Computed values

At the PBEsol level, EuSe2 (europium selenide) in Immm shows a lattice constant a of 4.137 Å, a b of 5.711 Å, a cell parameter along the c axis of 13.05 Å, a ρ of 6.677 g/cm³, an average distance from each atom to its closest neighbor of 2.712 Å and a mean nearest-neighbor distance dNN(Se) of 2.628 Å.

According to r2SCAN, In4Ga3P6As in Imm2 has a lattice constant a of 4.052 Å, a b of 4.053 Å and a cell parameter along the c axis of 40.38 Å.

According to r2SCAN, Y2AgGe2 (yttrium silver germanide) in P4/mbm has a lattice constant a of 7.125 Å and a cell parameter along the c axis of 4.272 Å.

According to r²SCAN+D3(BJ), ScClI2 in C2/m has a lattice constant a of 7.149 Å, a b of 11.72 Å, a cell parameter along the c axis of 7.199 Å and an angle between the a and c axes of the conventional cell of 108.1 °.

According to r2SCAN, an iridium dopant on a ruthenium site (Ir_Ru) (site 1 of 2) in RuCu3O6 (ruthenium copper oxide) in R-3 (1 in 4) (remark: doubtful) has a lattice constant a of 8.745 Å, a cell parameter along the c axis of 9.116 Å, an average bond length at the dopant site (6 nearest neighbors) of 1.950 Å and a lattice volume change on a per-atom basis of -0.003 %.

At the r2SCAN level, a magnesium dopant on a zinc site (Mg_Zn) in CdHgZn2Te4 (cadmium mercury zinc telluride) in Pmm2 (1 in 8) shows a lattice constant a of 4.487 Å, a b of 8.968 Å, a cell parameter along the c axis of 6.390 Å, an average bond length at the dopant site (4 nearest neighbors) of 2.793 Å and a lattice volume change on a per-atom basis of 1.056 %.

At the r2SCAN level, an iron dopant on a platinum site (Fe_Pt) in Hf-Pt-Bi compound Hf6PtBi in Pm-3 (1 in 4) shows a lattice constant a of 5.508 Å, an average bond length at the dopant site (12 nearest neighbors) of 3.051 Å and a lattice volume change on a per-atom basis of 0.364 %.

At the r2SCAN level, InGa4Al3N8 in P3m1 shows a lattice constant a of 3.196 Å and a cell parameter along the c axis of 20.86 Å.

According to PBEsol, a cadmium dopant on a gallium site (Cd_Ga) in MoMnGaC (molybdenum manganese gallium carbide) in P-3m1 (1 in 8) has a lattice constant a of 2.959 Å, a cell parameter along the c axis of 12.77 Å, an average bond length at the dopant site (12 nearest neighbors) of 2.865 Å and a lattice volume change on a per-atom basis of 1.516 %.

At the r2SCAN level, an indium dopant on a platinum site (In_Pt) in CaF2-type Al2Pt (1 in 16) shows a lattice constant a of 5.934 Å, an average bond length at the dopant site (8 nearest neighbors) of 2.761 Å and a lattice volume change on a per-atom basis of 1.489 %.

At the r2SCAN level, a platinum dopant on a rhodium site (Pt_Rh) (next to 11 Nb and 3 Rh) in Nb-Rh compound Nb13Rh3 in Amm2 (1 in 6) shows a lattice constant a of 6.579 Å, a b of 9.188 Å, a cell parameter along the c axis of 9.111 Å, an average bond length at the dopant site (14 nearest neighbors) of 3.011 Å and a lattice volume change on a per-atom basis of 0.288 %.

According to r2SCAN, an iron dopant on a rhodium site (Fe_Rh) in Ti-Rh-Co compound TiRhCo2 in P4/mmm (1 in 8) (remark: doubtful: the cells may be in different spin or electronic states, so their differences needn't come from the stated change) has a lattice constant a of 3.602 Å, a cell parameter along the c axis of 3.876 Å, an average bond length at the dopant site (12 nearest neighbors) of 2.585 Å and a lattice volume change on a per-atom basis of 3.893 %.